Crystal	Space group	Case	Method	Remark	Result	measured
Cu5 O4 P1 Te1	P4/nmm	-	AM05	-	directionally averaged hole effective mass (harmonic mean) 0.637 mₑ	-
Cu8 V1	I4/mmm	-	DFT-PBEsol	-	mean atomic volume 11.7 Å³ per atom	-
Hf1 O8 Zr3	C2/m	-	AM05	doubtful: it includes the strain energy of another functional's geometry	formation energy per atom -3.57 eV per atom	-
Al1 Cu6 Ge1	P4/mmm	-	DFT-PBEsol	-	formation energy per atom -0.11 eV per atom	-
Pb2Cd2SnSe5	P-1	at 3 GPa	PET-MAD-S 1.6 (machine-learned potential)	-	mean atomic volume 25.1 Å³ per atom	-
C3 Nb5 Ti1	R3	-	DFT-PBEsol	-	formation energy per atom -0.57 eV per atom	-
Al2 S1 Se2	I4_1md	-1.2% uniaxial strain along [110]	DFT-HSE06	-	CBM effective mass 0.42 mₑ	-
Pu1 Ru1	Pm-3m	+1.6% uniaxial strain along [110]	DFT-PBEsol	doubtful	mass per unit volume 15.63 g/cc; average nearest-neighbor distance 2.869 Å; minimum first-shell distance around Pu 2.869 Å; longest Pu–X distance (X = first-shell neighbor) 2.886 Å; average lateral strain -0.784 %	unstrained Pu1 Ru1 (CsCl type, Pm-3m): density = 14.87 g/cm³ (X-ray density)
Ru3 Sn2 Zn1	P4/mmm	at 9 GPa	SOGGA11	-	density of states N(E) averaged over approximately E_F ± 0.2 eV 0.721 states/eV per atom	-
MoIrCu2Al2	Fmm2	-	PET-OMat-S (machine-learned potential)	without LO-TO splitting	highest-frequency Γ mode without LO–TO splitting 359 cm⁻¹	-
hcp nickel	-	-3% biaxial strain in the (10-10) plane, other dimensions held	DFT-PBEsol	-	lowest Γ-point phonon frequency excluding acoustic modes (imaginary reported as negative) 158.7 cm⁻¹	-
In2BSbAs2	Imm2	+0.5% uniaxial strain along [100]	DFT-HSE06	-	computed E_g 0.00 eV	-
Cd6SSeTe4	P-3m1	-	DFT (LDA)	-	density of states N(E) averaged over approximately E_F ± 0.4 eV 0.344 states/eV per atom	-
Fe1 Ru2 Ti3	P4/mmm	at 12 GPa	DFT-r2SCAN	-	density of states N(E) averaged over approximately E_F ± 0.2 eV 0.241 states/eV per atom	-
As2 Ba2 Cd2 O1	I4/mmm	-	MACE-MPA-0 (machine-learned potential)	-	mean atomic volume 26.3 Å³ per atom	-
Al4 As1 Ga1 P4	R3m	+3.6% shear strain between [0001] and [11-20]	revPBE0	-	computed E_g 2.67 eV	-
Ir7 Ni1	I4/mmm	-	DFT-r2SCAN	-	density of states N(E) averaged over approximately E_F ± 0.2 eV 1.133 states/eV per atom; G_VRH 198.6 GPa; VRH Young's modulus 502.1 GPa; elastic stiffness constant C11 563.8 GPa; elastic stiffness constant C12 258.2 GPa; elastic stiffness constant C13 246.8 GPa	-
Cd2 Cu1 S4 Sn1	Imm2	-	rev-vdW-DF2	-	mean atomic volume 21.3 Å³ per atom	-
Al1 O3 Ti1	Pnma	-3% uniaxial strain along [010]	DFT-r2SCAN	-	highest spin moment of any atom 0.920 μ_B; elastic strain energy 6.343 meV/atom; uniaxial normal stress (compression negative) -7.800 GPa	-
Fe2P	I4/mcm	-	DFT-r2SCAN	-	mass per unit volume 7.237 g/cc; average nearest-neighbor distance 2.275 Å; unit cell dimension a 5.168 Å; unit cell dimension c 4.903 Å; average of the 4 shortest interatomic distances from the Fe site 2.275 Å	Fe2P (Fe2P type, P-62m): density = 6.77 g/cm³
Ba2 Cr1 O6 U1	P4/mmm	P4/mmm order with 33% unlike pairs	M06-SX	-	net magnetization 0.40 μB per atom	-
Cd1 Se1 Zr3	Cmcm	-	r2SCAN+D3(BJ)-ATM	-	mean atomic volume 22.1 Å³ per atom	-
GeIBr2	C2/m	-	r2SCAN+D3(BJ)	-	formation energy per atom -0.76 eV per atom	-
As1 Pt5 Y1	P4/mmm	-	DFT-PBEsol	-	formation energy per atom -0.72 eV per atom	-
S1 Se1 Ti1	Cm	on the lattice of VSSe	r2SCAN+D3(BJ)	-	average nearest-neighbor distance 2.422 Å; average of the 6 shortest interatomic distances from the Ti site 2.455 Å	-
Sr3As2	R-3c	-	DFT-HSE06	-	computed minimum direct band gap 1.516 eV	-
CoPd	P4/nmm	-	PBEsol+SOC	-	net magnetization 1.03 μB per atom	CoPd (phase not stated): saturation moment per atom = 1.16 μB
Cu1 Ni1 Pd1 Sn1	Pmmm	+1.2% shear strain between [001] and [010]	DFT-r2SCAN	-	density of states N(E) averaged over approximately E_F ± 0.2 eV 0.411 states/eV per atom; average Fermi velocity 6.238 10⁵ m/s; elastic strain energy 0.345 meV/atom; shear stress σ_s 0.682 GPa	-
FeSbO4	I41/a	at 6 GPa	PBEsol+DMFT	-	largest long-lived d-shell local moment in the paramagnetic state 4.699 μ_B; highest instantaneous on-site magnetic moment of the d electrons 4.727 μ_B	-
Co7 Ge1	Fm-3m	-	SevenNet-l3i5 (machine-learned potential)	-	lowest Γ-point phonon frequency excluding acoustic modes (imaginary reported as negative) 76.34 cm⁻¹	-
Ge1 O6 Ta1 Y1	P4_2nm	-	OFR2	-	directionally averaged hole effective mass (harmonic mean) 2.387 mₑ	-
Mo2 Te6 V1	C2/m	-	optB88-vdW	-	net magnetization 0.18 μB per atom	-